orthorhombic Sc₂SiP in Cmcm, #63 was studied in r2SCAN, where its Sc 3d projected DOS at the Fermi level (states/eV per Sc atom) equals 0.45, its Si 3p projected DOS at the Fermi level (states/eV per Si atom) equals 0.19 and its P 3p projected DOS at the Fermi level (states/eV per P atom) equals 0.052.
orthorhombic Ga₄Pd₂Sr in Pnma, #62 was studied in r2SCAN, where its Sr 4d projected DOS at the Fermi level (states/eV per Sr atom) equals 0.33, its Pd 4d projected DOS at the Fermi level (states/eV per Pd atom) equals 0.16, its Ga 4s projected DOS at the Fermi level (states/eV per Ga atom) equals 0.044 and its Ga 4p projected DOS at the Fermi level (states/eV per Ga atom) equals 0.29.
Within r2SCAN, BaRhZn2In in P4/mmm is found to have a Ba 5d projected DOS at the Fermi level (states/eV per Ba atom) of 1.20, a Rh 4d projected DOS at the Fermi level (states/eV per Rh atom) of 0.38, a Zn 3d projected DOS at the Fermi level (states/eV per Zn atom) of 0.007, an In 5s projected DOS at the Fermi level (states/eV per In atom) of 0.015 and an In 5p projected DOS at the Fermi level (states/eV per In atom) of 0.44.
orthorhombic Zn₃CuBa₂ in Fmmm, #69 was studied in r2SCAN, where its Ba 5d projected DOS at the Fermi level (states/eV per Ba atom) equals 0.88, its Cu 3d projected DOS at the Fermi level (states/eV per Cu atom) equals 0.050 and its Zn 3d projected DOS at the Fermi level (states/eV per Zn atom) equals 0.005.
Within r2SCAN, rhombohedral Zn₉Sc₂Y in R-3m, #166 is found to have an Y 4d projected DOS at the Fermi level (states/eV per Y atom) of 1.01, a Sc 3d projected DOS at the Fermi level (states/eV per Sc atom) of 1.63 and a Zn 3d projected DOS at the Fermi level (states/eV per Zn atom) of 0.014.
Within r2SCAN, tetragonal AlGa₉In₂ in P4/mmm, #123 is found to have an In 5s projected DOS at the Fermi level (states/eV per In atom) of 0.12, an In 5p projected DOS at the Fermi level (states/eV per In atom) of 0.30, a Ga 4s projected DOS at the Fermi level (states/eV per Ga atom) of 0.10, a Ga 4p projected DOS at the Fermi level (states/eV per Ga atom) of 0.31 and an Al 3p projected DOS at the Fermi level (states/eV per Al atom) of 0.18.
Within r2SCAN, orthorhombic RhMo₃Ti₄ in Pmmm, #47 is found to have a Ti 3d projected DOS at the Fermi level (states/eV per Ti atom) of 0.98, a Mo 4d projected DOS at the Fermi level (states/eV per Mo atom) of 1.19 and a Rh 4d projected DOS at the Fermi level (states/eV per Rh atom) of 0.25.
Within r2SCAN+rVV10, monoclinic Ag₂BaF₅ in C2/m, #12 is found to have an Ag 4d projected DOS at the Fermi level (states/eV per Ag atom) of 0.52, a Ba 5d projected DOS at the Fermi level (states/eV per Ba atom) of 0.007 and a F 2p projected DOS at the Fermi level (states/eV per F atom) of 0.11.
orthorhombic ordered Hf₀.₆₂₅Zr₀.₃₇₅ in Pmm2, #25 was studied in r2SCAN, where its Hf 5d projected DOS at the Fermi level (states/eV per Hf atom) equals 0.55 and its Zr 4d projected DOS at the Fermi level (states/eV per Zr atom) equals 0.69.
Within r2SCAN, orthorhombic Rh₂La₃Si₃ in Cmcm, #63 is found to have a La 5d projected DOS at the Fermi level (states/eV per La atom) of 0.78, a La 4f projected DOS at the Fermi level (states/eV per La atom) of 0.086, a Rh 4d projected DOS at the Fermi level (states/eV per Rh atom) of 0.52 and a Si 3p projected DOS at the Fermi level (states/eV per Si atom) of 0.38.
monoclinic Au₅Ba₇ in C2/m, #12 was studied in r2SCAN, where its Ba 5d projected DOS at the Fermi level (states/eV per Ba atom) equals 0.69 and its Au 5d projected DOS at the Fermi level (states/eV per Au atom) equals 0.022.
hexagonal AlSc₄N₃ in P6₃/mmc, #194 was studied in r2SCAN, where its Sc 3d projected DOS at the Fermi level (states/eV per Sc atom) equals 0.38, its Al 3p projected DOS at the Fermi level (states/eV per Al atom) equals 0.30 and its N 2p projected DOS at the Fermi level (states/eV per N atom) equals 0.021.
Within r2SCAN, rhombohedral Ni₆Sc₂B in R-3m, #166 is found to have a Sc 3d projected DOS at the Fermi level (states/eV per Sc atom) of 0.19, a Ni 3d projected DOS at the Fermi level (states/eV per Ni atom) of 0.47 and a B 2p projected DOS at the Fermi level (states/eV per B atom) of 0.48.
tetragonal Pt₉Mn₂Mo in P4/mmm, #123 was studied in r2SCAN, where its Mo 4d projected DOS at the Fermi level (states/eV per Mo atom) equals 1.06, its Mn 3d projected DOS at the Fermi level (states/eV per Mn atom) equals 0.13 and its Pt 5d projected DOS at the Fermi level (states/eV per Pt atom) equals 0.73.
Within r2SCAN, Ca3Pd4 in R-3 is found to have a Ca 3d projected DOS at the Fermi level (states/eV per Ca atom) of 0.29 and a Pd 4d projected DOS at the Fermi level (states/eV per Pd atom) of 0.17.
Ru3PdGa4 in Pmmm was studied in r2SCAN, where its Ru 4d projected DOS at the Fermi level (states/eV per Ru atom) equals 0.57, its Pd 4d projected DOS at the Fermi level (states/eV per Pd atom) equals 0.096, its Ga 4s projected DOS at the Fermi level (states/eV per Ga atom) equals 0.024 and its Ga 4p projected DOS at the Fermi level (states/eV per Ga atom) equals 0.11.
tetragonal MnZr₈ in I4/mmm, #139 was studied in r2SCAN, where its Zr 4d projected DOS at the Fermi level (states/eV per Zr atom) equals 1.15 and its Mn 3d projected DOS at the Fermi level (states/eV per Mn atom) equals 0.37.
Within r2SCAN, hexagonal MnTaB in P-62m, #189 is found to have a Ta 5d projected DOS at the Fermi level (states/eV per Ta atom) of 0.20, a Mn 3d projected DOS at the Fermi level (states/eV per Mn atom) of 0.74 and a B 2p projected DOS at the Fermi level (states/eV per B atom) of 0.072.
Within r2SCAN, monoclinic RuY₃La in Cm, #8 is found to have a La 5d projected DOS at the Fermi level (states/eV per La atom) of 0.81, a La 4f projected DOS at the Fermi level (states/eV per La atom) of 0.080, an Y 4d projected DOS at the Fermi level (states/eV per Y atom) of 0.79 and a Ru 4d projected DOS at the Fermi level (states/eV per Ru atom) of 0.32.
HoIrSi3 in I4mm was studied in r2SCAN, where its Ho 5d projected DOS at the Fermi level (states/eV per Ho atom) equals 0.22, its Ir 5d projected DOS at the Fermi level (states/eV per Ir atom) equals 0.22 and its Si 3p projected DOS at the Fermi level (states/eV per Si atom) equals 0.18.
Within r2SCAN, orthorhombic BiSn₂In₅ in Pbam, #55 is found to have an In 5s projected DOS at the Fermi level (states/eV per In atom) of 0.12, an In 5p projected DOS at the Fermi level (states/eV per In atom) of 0.24, a Sn 5s projected DOS at the Fermi level (states/eV per Sn atom) of 0.052, a Sn 5p projected DOS at the Fermi level (states/eV per Sn atom) of 0.46, a Bi 6s projected DOS at the Fermi level (states/eV per Bi atom) of 0.042 and a Bi 6p projected DOS at the Fermi level (states/eV per Bi atom) of 0.36.
trigonal SnV₈Hf₃ in P3m1, #156 was studied in r2SCAN, where its Hf 5d projected DOS at the Fermi level (states/eV per Hf atom) equals 0.87, its V 3d projected DOS at the Fermi level (states/eV per V atom) equals 0.98, its Sn 5s projected DOS at the Fermi level (states/eV per Sn atom) equals 0.023 and its Sn 5p projected DOS at the Fermi level (states/eV per Sn atom) equals 0.16.
Within r2SCAN+rVV10, K2Pu2VS6 in C2/m is found to have a Pu 6d projected DOS at the Fermi level (states/eV per Pu atom) of 0.031, a Pu 5f projected DOS at the Fermi level (states/eV per Pu atom) of 0.95, a V 3d projected DOS at the Fermi level (states/eV per V atom) of 0.93 and a S 3p projected DOS at the Fermi level (states/eV per S atom) of 0.034.
tetragonal Cu₄La₂Ge₃As in P4mm, #99 was studied in r2SCAN, where its La 5d projected DOS at the Fermi level (states/eV per La atom) equals 0.17, its La 4f projected DOS at the Fermi level (states/eV per La atom) equals 0.055, its Cu 3d projected DOS at the Fermi level (states/eV per Cu atom) equals 0.055, its Ge 4s projected DOS at the Fermi level (states/eV per Ge atom) equals 0.011, its Ge 4p projected DOS at the Fermi level (states/eV per Ge atom) equals 0.17 and its As 4s projected DOS at the Fermi level (states/eV per As atom) equals 0.008.
tetragonal AuPd₆Ta in P4/mmm, #123 was studied in r2SCAN, where its Ta 5d projected DOS at the Fermi level (states/eV per Ta atom) equals 0.41, its Pd 4d projected DOS at the Fermi level (states/eV per Pd atom) equals 0.39 and its Au 5d projected DOS at the Fermi level (states/eV per Au atom) equals 0.24.
cubic CuIrY₂ in Fm-3m, #225 was studied in r2SCAN, where its Y 4d projected DOS at the Fermi level (states/eV per Y atom) equals 0.60, its Ir 5d projected DOS at the Fermi level (states/eV per Ir atom) equals 0.37 and its Cu 3d projected DOS at the Fermi level (states/eV per Cu atom) equals 0.11.
Within r2SCAN, HfZrGa6 in P4/mmm is found to have a Hf 5d projected DOS at the Fermi level (states/eV per Hf atom) of 0.50, a Zr 4d projected DOS at the Fermi level (states/eV per Zr atom) of 0.58, a Ga 4s projected DOS at the Fermi level (states/eV per Ga atom) of 0.11 and a Ga 4p projected DOS at the Fermi level (states/eV per Ga atom) of 0.21.
tetragonal GaSrLi in I4/mmm, #139 was studied in r2SCAN, where its Sr 4d projected DOS at the Fermi level (states/eV per Sr atom) equals 0.36, its Ga 4s projected DOS at the Fermi level (states/eV per Ga atom) equals 0.020 and its Ga 4p projected DOS at the Fermi level (states/eV per Ga atom) equals 0.45.
Within r2SCAN, tetragonal AuPd₃Y₂Si₄ in P-4m2, #115 is found to have an Y 4d projected DOS at the Fermi level (states/eV per Y atom) of 0.50, a Pd 4d projected DOS at the Fermi level (states/eV per Pd atom) of 0.27, an Au 5d projected DOS at the Fermi level (states/eV per Au atom) of 0.10 and a Si 3p projected DOS at the Fermi level (states/eV per Si atom) of 0.28.
Within r2SCAN, Sc2CoSn2 in I41/amd is found to have a Sc 3d projected DOS at the Fermi level (states/eV per Sc atom) of 0.48, a Co 3d projected DOS at the Fermi level (states/eV per Co atom) of 0.22, a Sn 5s projected DOS at the Fermi level (states/eV per Sn atom) of 0.008 and a Sn 5p projected DOS at the Fermi level (states/eV per Sn atom) of 0.11.
Within r2SCAN, rhombohedral Zn₂Au₂Mg₂Sc in R-3m, #166 is found to have a Sc 3d projected DOS at the Fermi level (states/eV per Sc atom) of 1.13, an Au 5d projected DOS at the Fermi level (states/eV per Au atom) of 0.054 and a Zn 3d projected DOS at the Fermi level (states/eV per Zn atom) of 0.008.
monoclinic Zn₃AgCa₃ in C2/m, #12 was studied in r2SCAN, where its Ca 3d projected DOS at the Fermi level (states/eV per Ca atom) equals 0.69, its Ag 4d projected DOS at the Fermi level (states/eV per Ag atom) equals 0.033 and its Zn 3d projected DOS at the Fermi level (states/eV per Zn atom) equals 0.006.